{"formula": "tetragonal NiFeSn2Zr2", "sg": "P4212, #90", "xc": "PBEsol", "formation energy [eV per atom]": -0.5}